crystal & case & theory & remark & initial-state shift in C 1s core-electron binding energy (ΔCEBE) from its perfect-crystal value, for a single atom 2.5 Å from the defect center [eV] & initial-state shift in C 1s core-electron binding energy (ΔCEBE) from its perfect-crystal value, for a single atom 2.6 Å from the defect center [eV] & initial-state C 1s BE shift vs. pristine bulk (one atom at 3.0 Å from the defect center, lower-valued of 2 distinct environments there) [eV] & initial-state C 1s core-level binding energy shift relative to the pristine crystal for an atom 3.0 Å from the defect center (higher value of 2 inequivalent site types at that distance) [eV] & initial-state shift in C 1s core-electron binding energy (ΔCEBE) from its perfect-crystal value, for a single atom 3.4 Å from the defect center [eV] & initial-state C 1s BE shift vs. pristine bulk (one atom at 3.6 Å from the defect center, lower-valued of 2 distinct environments there) [eV] \\
\hline
4H-SiC & C-site O paired with C-site O (O$_{\mathrm{C}}$–O$_{\mathrm{C}}$), 4H polytype, +2 charge state, C site with 4 Si neighbors at 1.88–1.90 Å & r2SCAN meta-GGA & such values missed their lab check & 0.91 & 1.00 & 0.86 & 1.04 & 0.73 & 0.71 \\